DFT results

Sr5BiNi2O10 [I4/mmm, #139] by HSE06 => calculated gap of one spin 2.13 eV